{"compound": "(110) ordered Mg₀.₅Zn₀.₅La surface", "space_group": "Fm3̄m", "system": "13.4 Å thick film", "method": "r2SCAN+D3(BJ)-ATM", "density of states within about 0.2 eV of the Fermi energy [states/eV per atom]": 0.947}
{"compound": "(112̄0) O1 Zr2 surface", "space_group": "P3̄m1", "system": "4.9 Å thick film", "method": "hybrid DFT (HSE06)", "density of states within about 0.2 eV of the Fermi energy [states/eV per atom]": 0.641}